First-principles data

FrSnBr3 (Pm-3m), 119Sn Mössbauer spectrum by r2SCAN+rVV10 -> Sn Mössbauer isomer shift with respect to CaSnO₃ or SnO₂ 4.00 mm/s, Sn Mössbauer ΔEQ 0.00 mm/s
Ti₄Ga₅Sn (P4/m, no. 83), 119Sn Mössbauer resonance by r2SCAN meta-GGA -> Sn Mössbauer isomer shift with respect to CaSnO₃ or SnO₂ 1.61 mm/s, Sn Mössbauer ΔEQ 1.10 mm/s, principal EFG component Vzz at the Sn site -13.2 ×10²¹ V/m², asymmetry parameter of the electric field gradient at Sn 0.00
Cs₃SnGe₂Cl₉ (P-3m1, no. 164), 119Sn Mössbauer resonance by r2SCAN+rVV10 -> Sn Mössbauer isomer shift with respect to CaSnO₃ or SnO₂ 4.14 mm/s, Sn Mössbauer ΔEQ 0.01 mm/s, principal EFG component Vzz at the Sn site -0.165 ×10²¹ V/m², asymmetry parameter of the electric field gradient at Sn 0.00
Sr₂TiSnO₆ (C2/m, no. 12), 119Sn Mössbauer resonance by r2SCAN meta-GGA -> Sn Mössbauer isomer shift with respect to CaSnO₃ or SnO₂ 0.03 mm/s, Sn Mössbauer ΔEQ -0.05 mm/s, principal EFG component Vzz at the Sn site 0.63 ×10²¹ V/m², asymmetry parameter of the electric field gradient at Sn 0.43